Computed values

Within transition-state theory on HSE06-D3(BJ)//r2SCAN+rVV10, the reaction O-Si(nPr)(OMe)2* + H2O + H2O → O-Si(nPr)(OH)(OMe)* + MeOH + H2O (co-reactant's ligand exchange; following O-H* + Si(nPr)(OMe)3 → O-Si(nPr)(OMe)2* + MeOH; the grafted Si is bonded to one O of the surface) on silanol-terminated SiO2(101) in the α-cristobalite structure, αOH = 4.9 OH/nm² (single silanols only) (1.63 nm² simulation cell) (remark: r2SCAN+rVV10 missed its lab check on barriers) is found to have a log10 of the rate constant of crossing the barrier in s⁻¹ (from the adsorbed state, 100 °C) of -8.1, a log10 of the rate constant of crossing the barrier in s⁻¹ (from the adsorbed state, 200 °C) of -4.0, a log10 of the rate constant of crossing the barrier in s⁻¹ (from the adsorbed state, 300 °C) of -1.3 and a log10 of the rate constant of crossing the barrier in s⁻¹ (from the adsorbed state, 400 °C) of 0.6. P substituting for Ni at the Σ9 (221)[1-10] symmetric tilt grain boundary in CsCl-type NiAl (substituting for Ni 1.3 Å from the boundary plane, one solute atom per 0.74 nm²) was studied in r2SCAN meta-GGA (remark: not checked against measurements), where its segregation energy from a substitutional site in bulk NiAl (negative if bound) equals -1.77 eV. an α-In2Se3-type In2S3 monolayer (εxx = εyy = -2%, uniform P → −P switching in a fixed cell) was studied in r2SCAN+rVV10 (remark: not checked against measurements), where its switching barrier equals 12.33 meV per 5-atom cell. Within r2SCAN+rVV10, a surface O atom (bonded to H and 2 Hf; 0.1 Å above the adsorbate-free surface's top heavy atom) beside reacted HBr (split into Br (on Hf) and H (on O)) on clean m-HfO2(-111) (adsorbate coverage of 0.76 per nm²) (remark: other products may be lower) is found to have a bond length O-H of 0.97 Å, a shortest bond length O-Hf of 2.15 Å and a longest bond length O-Hf of 2.17 Å.